Calculated properties

When the recoil ejection of Zn from the surface of rearranged form of amorphous InGaZnO4 with OH, then modified (added HF: 3.4 per nm²) (kick along the outward normal to the Zn atom, which has 3 Zn-O and 1 Zn-F bonds to the surface and lies 1.29 Å below the highest atom, 1.16 nm² cell at 0 K, one trajectory after a recoil of 10.38 eV, the departing fragment being the kicked atoms with any ligands that hung on them, less any that have broken away) is calculated with r2SCAN molecular dynamics (remark: may be off, as the trajectory didn't conserve energy well; a learned potential made the glass), the m_sph of the departing fragment at t = 10.3 fs is 0.00 Bohr magnetons, the m_sph of the departing fragment at t = 19.3 fs is 0.00 Bohr magnetons, the m_sph of the departing fragment at t = 29.8 fs is 0.00 Bohr magnetons, the m_sph of the departing fragment at t = 41.8 fs is 0.00 Bohr magnetons, the m_sph of the departing fragment at t = 58.3 fs is 0.00 Bohr magnetons and the m_sph of the departing fragment at t = 104.82 fs is 0.00 Bohr magnetons. We ran LAK on r2SCAN geometries on anatase TiO2 (I41/amd) with Ge on 6.25% of the Ti sites (1.8×10²¹ cm⁻³) (periodic array of neutral dopants, at the undoped r2SCAN lattice, no spin-orbit coupling) (remark: not checked against measurements) and found that its doping-induced shift of the lowest sublevel of the split valence band edge is -0.064 eV, its spectral weight of the lowest VBM-derived level is 33 %, its energy of the second-lowest VBM-derived level in the doped crystal relative to the undoped VBM is 0.063 eV and its spectral weight carried by the second-lowest component of the split valence band maximum is 65 %. When the complex formed by substitutional Al on the Hf site and substitutional Ti on the Hf site (Al_Hf–Ti_Hf) in Hf1 O4 Zr1 (Pc) (polar orthorhombic phase, Hf and Zr in alternate (001) planes, charge -1, atom: Al with 6 O at 1.89 to 2.15 Å, part of the defect) is calculated with r²SCAN, the Al Bader charge q (ground state) is 2.52 e. When the reaction SiH2I2* → SiHI2* + H* on Ru/Si-terminated CsCl-type RuSi(110) precovered with 7.2 Cl per nm² (0.97 nm² cell) is calculated with rev-vdW-DF2 (remark: this method missed its lab check on clean surfaces' barriers; the layer rearranges into a higher form than its reference, and a lower one may exist; an adsorbed state may be short-lived; the surface itself rearranges), the activation energy from the adsorbed reactant is 0.87 eV. When Ga-site-doped GaN (P63mc, [Mn]/([Mn]+[Ga]) = 2.78%, N_Mn = 1.2×10²¹ cm⁻³) (without spin-orbit coupling, r2SCAN cell size and shape kept as before doping, periodically spaced neutral dopants, local point group 3m) is calculated with LAK on r2SCAN geometries (remark: not checked against measurements), the calculated mean height above the valence band edge of the majority-spin impurity band in the forbidden gap is 1.07 eV, the calculated lower edge of the majority-spin in-gap impurity band relative to the VBM is 0.85 eV, the calculated energy from the top of the valence band to the top of the majority-spin impurity band within the bandgap is 1.34 eV, the fractional occupation of the majority-spin impurity band in the band gap is 67 %, the fraction of the majority-spin in-gap impurity band localized on Mn is 54 % and the contribution of the atoms neighboring Mn to the majority-spin in-gap impurity band is 28 %. When an O atom (neighbours Zn at 1.83 Å (which has 3 O), Zn at 1.96 Å (4 O), Zn at 2.02 Å (4 O), In at 2.40 Å (6 O); 2.82 Å from the defect) at an O vacancy (charge +2; the missing O was bonded to 1 Ga and 3 Zn; nearest metals Zn at 2.2 Å, Ga at 2.2 Å, Zn at 2.2 Å, Zn at 2.6 Å and Ga at 3.2 Å) in amorphous InGaZnO_x (In/Ga/Zn molar ratio 2/1/3) is calculated with r2SCAN with a full core hole (remark: such values missed their lab check; a learned potential made the glass; includes a lasting rearrangement of the glass), the change in oxygen K-edge X-ray absorption onset energy from that of the same atom without the defect is 0.00 eV and the O K-edge NEXAFS centroid shift referenced to the same atom without the defect is 0.07 eV. We ran r2SCAN+rVV10 on a top Y atom (originally bonded to 5 O) carrying 3 dmae (the surface has 3 H on its O atoms; dmae = 2-dimethylaminoethoxide) on Y2O3 (bixbyite), (111) surface, no adsorbates (simulation cell with a 1.94 nm² cross-section parallel to the surface) (remark: a state may be metastable) and found that its atomic charge of Y from Bader analysis is 2.20 e, its overall QTAIM (Bader) charge of the ligands is -2.44 e, its outward displacement Δz of the yttrium atom is 0.02 Å, its shortest bond distance from the Y atom to the surface is 2.11 Å and its number of surface bonds retained by the Y atom is 2. When the complex formed by substitutional C on the As site and a vacancy on the B sublattice (C_As–V_B) in cubic BAs (F-43m) (charge -1, C3v symmetry, local vibrational mode: the 3rd highest of 5, mostly of atoms other than the defect's C, in a phonon gap) is calculated with r²SCAN (remark: the ground state's spin is unsure; another spin is lower in r2SCAN), the largest single-atom fractional contribution to the mode kinetic energy among the 3 B neighbors 1.63 Å away from the C of the defect is 0.31, the 2nd largest fractional contribution to the mode kinetic energy among the 3 B neighbours 1.63 Å away from the C of the defect is 0.29 and the kinetic energy fraction of the mode localised on the 3rd largest contributor of the 3 B neighbours at 1.63 Å from the defect C is 0.28. We ran r²SCAN on an H atom (neighbours Ga at 1.69 Å (which has 3 O), Ga at 1.73 Å (3 O); nearest O at 2.63 and 2.64 Å) at an O vacancy holding one H (charge 0; as H on metal; the missing O was bonded to 1 In and 2 Ga; nearest metals Ga at 1.8 Å, Ga at 2.0 Å, In at 2.4 Å, Zn at 3.3 Å and In at 3.6 Å) in amorphous InGaZnO_x (In/Ga/Zn molar ratio 1/3/2) (remark: a learned potential made the glass; this form is never the stable one in HSE06) and found that its atomic s spin population ρs in the PAW sphere is 0.004 electrons. We ran DD-PBE0 on HSE06 geometries on the complex formed by substitutional Lu on the Hf site and substitutional Ti on the Hf site (Lu_Hf–Ti_Hf) in monoclinic HfO2 (P21/c) (charge +2, spin 3/2, about C1 symmetry, nucleus: O with 1 Ti at 1.83 Å, 1 Lu at 2.27 Å and 1 Hf at 2.32 Å, 2.55 Å from the atom with the most spin) and found that its ¹⁷O Fermi contact term is -11.0 MHz, its axial component of the ¹⁷O hyperfine tensor, (A∥ − A_iso)/2 is 5.75 MHz and its local spin population from Voronoi analysis is 0.202 electrons. We ran HSE06-D3(BJ)//r2SCAN+rVV10 on the etch step (*CH2)Si(CH3)3 + HCl(g) → *CH3 + SiCl(CH3)3(g) (HCl breaking the last Si-C back bond) on α-cristobalite SiO2(101) slab terminated by 4.9 single Si–OH groups per nm² of surface (computational cell spanning 1.63 nm² in the surface plane) (remark: not checked against measurements) and found that its initial-state adsorption energy Ead (negative for binding) is -0.34 eV, its E(separated products) − E(separated reactants) is -0.78 eV, its overall reaction energy at the best site identified (reactants and products both separated) is -0.84 eV, its reaction energy from separated reactants to adsorbed products is -1.45 eV and its E_des of the gaseous product is 0.66 eV. When an ordered monolayer of the sulfonic acid C8H18O3S (R-SO3H → RSO3* + H*, R = octyl, H* on a surface anion) on pristine AlN(10-10) (surface density 3.24 molecules per nm², 1 in each cell) is calculated with rev-vdW-DF2 (remark: this kind of calculation missed its lab check; such tilts were far too large), the tilt angle of the tails relative to the surface normal is 50 °. We ran r2SCAN+rVV10 on antipolar orthorhombic (Pbca) HfO2 with Ho on 6.25% of the cation sites and compensating vacancies on 1.56% of the O sites (stress-free, one quasi-random Hf30Ho2O63 cell) and found that its average effective coordination number of Ho is 6.9, its mean bond distance of Ho to its bonded neighbours is 2.283 Å, its average effective coordination number of Hf is 6.7, its mean bond distance of Hf to its bonded neighbours is 2.127 Å, its average effective coordination number of O is 3.4 and its mean bond distance of O to its bonded neighbours is 2.132 Å. When an ordered monolayer of the thiol C6H5F9S (R-SH → RS* + H*, R = 1H,1H,2H,2H-perfluorohexyl, H* on a surface anion) on clean rutile SnO2(110) (surface density 1.86 molecules per nm², 2 in each cell) is calculated with optB88-vdW on rev-vdW-DF2 geometries (remark: this kind of calculation missed its lab check; sensitive to the slab's thickness; such changes were mostly too negative), the Φ_coated − Φ_uncoated (step in E_vac at zero band bending) is -0.57 eV. We ran r²SCAN on the complex formed by substitutional N on the O site and an interstitial H atom (N_O–H_i) in Mg1 O1 (charge +1, Cs but nearly C3v symmetry, local vibrational mode: the 3rd highest of 3, a bend or wag of H across its bond to N) and found that its Δω_harm (H→D at the defect) is -253.6 cm⁻¹ and its harmonic H/D frequency ratio with the defect's H replaced by D is 1.350. When the band of the antisymmetric C-H stretch of CH3 bonded to Si (6 modes per cell) at the reacting site after the step SiMe3(NMe2) → SiMe3* + NMe2* on bare (111)-oriented Ag (cell covering 1.2 square nanometres) is calculated with PBEsol (remark: such values missed their lab check in r2SCAN+rVV10; the product may have lower forms), the ω_harm (intensity-weighted mean) is 3006 cm⁻¹. We ran transition-state theory on r2SCAN+rVV10 on the reaction Si-C + H2 → Si-H + H-C of one molecule with one Si-C bond in hydrogenated amorphous silicon carbonitride (SiCN:H) with 21% H (modelled as Si46N32C26H28) (at one 2.03 Å bond picked for a low transition state, with the attacked Si bonded to 2 N and 2 C, and the leaving C to 4 Si at angles of 112°, 121° and 131° to the bond) (remark: not checked against measurements; the glass is a bond-switching model; other bonds change too; this glass's gap and easiest reactions may be those of defects; may be several orders of magnitude too high; no tunnelling or back reaction) and found that its log10 of the rate constant in s⁻¹ from the pre-reaction complex at 25 °C is -10.1 and its log10(r/s⁻¹) for the per-bond rate r at 25 °C and an equilibrium gas pressure of 1 bar is -17.6. We ran HSE06 on the complex formed by substitutional C on the N site and a vacancy on the B sublattice (C_N–V_B) in zinc-blende BN (charge 0, spin 1, about C3v symmetry, nucleus: B with 4 N at 1.53 to 1.58 Å, 1.53 Å from the atom with the most spin, mean of 3 alike) (remark: in a test radical the isotropic part was over 25% off the all-electron value) and found that its boron-11 hyperfine tensor eigenvalue closest to zero is -5.84 MHz, its principal ¹¹B hyperfine coupling constant with the second-largest absolute value is -9.01 MHz, its ¹¹B principal hyperfine component Azz (largest in magnitude) is -9.80 MHz and its core polarisation term of the ¹¹B isotropic HFCC is 0.85 MHz. When an interfacial Si dangling bond (C₃ back-bonds) at nitrided SiO2 on polar 4H-SiC (0.7 Å into the 4H-SiC from interface 1, the Si face, (0001), of 4H-SiC against nitrided SiO2, total charge 0, reaction: Si-H + HF → Si-F + H2) is calculated with r2SCAN+rVV10 + transition-state theory with a kT/h prefactor (remark: one path at one site in one model; not checked against measurements), the log10(kf/s⁻¹) with zero-point energy correction at 125 °C is -6.5 and the log10(kf/s⁻¹) with zero-point energy correction at 400 °C is 1.7. We ran PBEsol on the band of the rock of SiH3 bonded to Si (mixed with the rock of SiH3 bonded to Ge; 2 modes per cell) at the reacting site after the step Si2H6(g) → SiH3* + SiH3* (at two bonded surface atoms (bare Si and bare Ge)) on H/Si(110) (H-capped everywhere but the reacting site) (cell covering 1.3 square nanometres) (remark: the product may have lower forms) and found that its ω_harm (intensity-weighted mean) is 492 cm⁻¹. When Cu substituting for Co at the Σ3 (112)[1-10] symmetric tilt grain boundary in fluorite CoSi2 (substituting for Co 2.0 Å from the boundary plane, one solute atom per 1.04 nm²) is calculated with r²SCAN (remark: not checked against measurements), the segregation energy from substitutional solution in the CoSi2 bulk (negative when the solute is bound) is 0.34 eV. When the reaction Ir(EtCp)(cod)* + O* → Ir(cyclo[C(CHCH3)CHCHCHCH])(cod)* + OH* on Ir(211) precovered with 7.7 O per nm² (1.82 nm² cell, cod: 1,5-cyclooctadiene) is calculated with RPBE//rev-vdW-DF2, the barrier height from the separately adsorbed reactants is 0.52 eV. We ran PBEsol on randomly placed Zn atoms on Ta sites in cubic Ta (Im-3m) (defect-to-lattice-site ratio 6.0:100) and found that its d_min(Zn–Zn) is 2.71 Å, its minimum Zn–Ta nearest-neighbor distance is 2.74 Å and its d_min(Ta–Ta) is 2.75 Å. We ran rev-vdW-DF2//r2SCAN+rVV10 on the removal of one surface atom as NbO2(g) on initially bare (100) surface of NbN after N→O exchange of 10.3 per nm² (simulation cell with a 0.78 nm² cross-section parallel to the surface) (remark: not checked against measurements; a rebuilt layer, which a real surface needn't reach; an upper bound) and found that its energy required for removal at the least strongly held site found, any ligands being taken from the surface is 6.02 eV. We ran r2SCAN+rVV10 on the Mo(110)/w-Al0.67Sc0.33N(0001)/Mo(110) capacitor in short circuit (8 cation planes thick, ordered alloy with zigzag chains of the rarer cation, bcc Mo strained to fit the film, abrupt single-domain model, with Al in place of the metal of the electrode's first plane at its top interface, polarized toward the top interface) (remark: not checked against measurements; an electrode reconstructed) and found that its Pz(mid-film structure) − Pz(layered hexagonal) at zero field is 108.7 μC/cm2, its electric displacement at the centre of the film is 109.6 μC/cm2 and its strain normal to the interface at the film's mid-thickness, taking bulk with the same in-plane lattice as zero is 0.5 %. We ran CCSD(T)//ωB97X-D3(BJ) on the gas-phase dissociative electron attachment e⁻ + Pt(CO)2(CNMe) → Pt(CO)(CNMe)⁻ + CO (CNMe: methyl isocyanide) (remark: not checked against measurements) and found that its thermochemical onset at 0 K is 0.11 eV. When an O vacancy with added 2 H (charge +4; 2.5 Å into the β-Ga2O3 from the interface; nearest its centre are O at 1.6 Å, Ga at 1.8 Å and O at 1.9 Å) in a stack of amorphous Al2O3 on β-Ga2O3(-201) is calculated with PBEsol on HSE06 geometries (remark: atoms' shifts narrowly missed their lab check; one small model of the interface; the glass has partly ordered; includes a wider rearrangement of the stack; atoms move off their sites; the passivant doesn't stay bonded at the defect), the defect-induced Ga 2p BE shift in the initial-state approximation (one atom, 4.8 Å from the defect center) is 0.97 eV and the defect-induced Ga 2p BE shift in the initial-state approximation (one atom, 4.9 Å from the defect center) is 0.97 eV. When Ga on Al's site next to N on O's site in alpha-Al2O3 (R-3c) (charge +3, atom: Ga with 5 O at 1.82 to 2.12 Å, part of the defect) is calculated with HSE06 ΔSCF on r2SCAN geometries (remark: such values missed their lab check, which had only other elements), the Ga 2p XPS chemical shift vs. Ga on the Al site (q = 0) is 1.45 eV. When an ordered monolayer of the phosphonic acid C8H19O3P (R-PO(OH)2 → RPO3* + H2, R = octyl) on Rh(111) (clean surface) (surface density 3.22 molecules per nm², 1 in each cell) is calculated with rev-vdW-DF2 (remark: this kind of calculation missed its lab check), the film thickness from the topmost atom of the uncoated substrate to the topmost atom of the monolayer, ignoring hydrogen is 9.5 Å. We ran r²SCAN on an O atom (bonded to 1 In and 2 Ga; 3.21 Å from the defect) at an O vacancy (charge 0; the missing O was bonded to 1 In and 2 Zn; nearest metals Zn at 1.7 Å, Zn at 1.8 Å, In at 1.8 Å, In at 3.2 Å and Ga at 3.5 Å) in amorphous InGaZnO_x (In/Ga/Zn molar ratio 3/1/2) (remark: such values missed their lab check; a learned potential made the glass) and found that its ¹⁷O QCC (C_Q) is 5.21 MHz and its η (EFG) is 0.30. We ran LAK on r2SCAN geometries on an O atom (bonded to 2 In and 2 Zn; 3.34 Å from the defect) at interstitial H (charge -1; as a hydroxyl; nearest metals Ga at 2.5 Å, Zn at 2.6 Å, Zn at 2.6 Å, Zn at 2.9 Å and Ga at 2.9 Å) in amorphous In-Ga-Zn oxide (In:Ga:Zn = 1:1:4) (remark: such values missed their lab check; a learned potential made the glass; it may ionize in a larger cell; metals trap two of the electrons, and in HSE06 such forms are almost never as stable as charge +1; the sign means little, as η is near 1) and found that its ¹⁷O QCC (C_Q) is 1.93 MHz. When gaseous GaMe(Me-amd) (name: (N,N'-dimethylacetamidinato)(methyl)gallium) is calculated with binary-encounter-Bethe (BEB) theory on G0W0 levels//ωB97X-D3(BJ) (remark: this method missed its lab check), the maximum total ionisation cross section by electron impact is 22.6 Å².